{"formula": "AgRb₂As₃Se₆", "sg": "No. 14", "case": "silver-site praseodymium", "xc": "r2SCAN+rVV10 with HSE06 band edges", "remark": "further charges may be stable", "zero-phonon line energy E_ZPL for capture of an electron by the defect with charge +2 [eV]": 1.48, "Franck–Condon shift for electron capture at charge +2 [eV]": 0.58, "mean energy of the phonons coupled to electron capture by a center of charge +2 [meV]": 13, "lower-bound estimate of the Huang–Rhys parameter S for electron trapping in charge state +2": 43.5, "classical barrier for nonradiative electron capture in the +2 charge state [eV]": 0.35, "photoluminescence peak energy for radiative recombination of a conduction-band electron with the defect in charge state +2 [eV]": 0.90}
{"formula": "rubidium actinium bismuth sulfide (Rb₃Ac₂BiS₆)", "sg": "No. 12", "case": "bismuth on the actinium site, at the chemical potential limit most favorable to the defect", "xc": "r2SCAN+rVV10 with HSE06 band edges", "remark": "further charges may be stable", "defect formation energy E^f for a mid-gap Fermi level [eV]": -0.01}